Simulation summary

The etch step (*CH2)SiF3 + H2O(g) → *CH3 + SiF3(OH)(g) (H2O breaking the last Si-C back bond) on α-cristobalite SiO2(101) with 4.9 single silanols per nm² (1.63 nm² cell) was studied in RPBE//r²SCAN+rVV10 (remark: not checked against measurements), where its E<sub>ads</sub> of the reactant (negative if bound) equals -0.28 eV, its ΔE (separated reactants → separated products) equals -0.89 eV, its reaction energy ΔE at the most favourable site found (isolated reactants to isolated products) equals -0.92 eV, its adsorbed product complex energy with respect to the isolated reactants equals -1.09 eV and its E<sub>des</sub> of the gaseous product equals 0.20 eV.